Calculated properties

compound	system	method	remark	shortest bond from adsorbate Cl to surface Ti [angstrom]
TiN(111) with a full layer of O in place of the next N layer, with adsorbed MoOCl4	adsorbed as the whole molecule, 1.08 per square nanometre	rev-vdW-DF2	an idealized termination; a bond of the surface opens	2.47